DFT results

rev-vdW-DF2//r2SCAN+rVV10 gives the etch step *Ga + *AsH + HF(g) + HF(g) → *Ga-F + *AsH-H + HF(g) (HF splitting its H-F bond over Ga and AsH, with a second HF as the proton's relay) on GaAs(110), with one OH on each top Ga and one H on each top As (in-plane supercell area: 1.35 nm2) (remark: not checked against measurements; a better way to the gas may need less; the surface is metastable, as it has a lower form) a maximum energy climb along the path through desorption, from any state to a later one of 2.42 eV.

BEEF-vdW on rescaled rev-vdW-DF2 geometries gives outward diffusion of B at the Cu(111) surface (2.0 B atoms/nm², from its most stable site 2.15 to 4.3 Å deep to that up to 2.15 Å deep) (remark: not checked against measurements) an effective barrier for the overall process, ZPE not included of 0.91 eV.

RPBE//r2SCAN+rVV10 gives the reaction SiH3(g) + H* → SiH4(g) (abstraction by a radical) at a surface Ge atom next to Si on Si(001) surface with a 2×1 surface unit cell and H termination (2.36 nm² simulation cell) (remark: r2SCAN+rVV10 missed its lab check on barriers; no saddle was found) an overall barrier height, largest energy difference between any state and a later, higher one, counting desorption of 0.00 eV.

RPBE//r2SCAN+rVV10 predicts that the etch step *Al + *NH2 + HF(g) + H2O(g) → *Al-F + H2O(g) + NH3(g) (HF turning NH2 into NH3, with H2O as the proton's relay) on slab of AlN(0001) with NH₃ on one quarter of the topmost Al atoms and NH₂ on all the others (lateral cell size: 1.00 nm²) (remark: not checked against measurements; includes a rearrangement after desorption; the polar slab has an unscreened field) has an overall activation barrier including desorption (largest uphill energy difference from any state to a later one) of 1.97 eV.

BEEF-vdW on rescaled rev-vdW-DF2 geometries gives outward diffusive transport of C at the mixed Al–Ni termination of NiAl(110) (C areal density 1.4 nm⁻², from the energetically preferred site 2.15–4.3 Å below the surface to that in the top 2.15 Å) (remark: not checked against measurements; a whole plane shifted sideways, so it may depend on the slab's size) an effective barrier for the overall process, ZPE not included of 0.11 eV.

rev-vdW-DF2//r2SCAN+rVV10 gives the reaction O-Zr(NMe2)3* + H → O-Zr(NMe2)2(NMeCH2)* + H2 (hydrogen abstraction by a radical; following O-H* + Zr(NMe2)4 → O-Zr(NMe2)3* + HNMe2; the grafted Zr is bonded to one O and one OH of the surface) on hydroxylated α-cristobalite SiO₂(101) with 4.9 single silanols per nm² (1.63 nm² simulation cell) (remark: not checked against measurements; no saddle was found) an overall barrier height, largest energy difference between any state and a later, higher one, counting desorption of 0.10 eV.

RPBE//r2SCAN+rVV10 gives the etch step *WO + *F → WOF(g) (the W is an adatom, and takes F from the terrace) on W(110) with a terrace F coverage of 0.9 nm⁻² (in-plane supercell area: 1.13 nm2) (remark: not checked against measurements; the open-shell product is less sure) a maximum energy climb along the path through desorption, from any state to a later one of 5.29 eV.

HSE06-D3(BJ)//r2SCAN+rVV10 predicts that the ligand transfer F* + Si(CH3)3(NMe2) → NMe2* + SiF(CH3)3, which hands NMe2 to a top Al atom (originally bonded to 3 O and 3 F) on fluorinated α-Al2O3(0001), with 15.3 F per nm² (1.37 nm² cell) (remark: r2SCAN+rVV10 missed its lab check on barriers; a higher saddle may lie on the way; a surface atom is also pulled from its site; the product has a lower form) has a maximum energy climb along the path through desorption, from any state to a later one of 2.93 eV.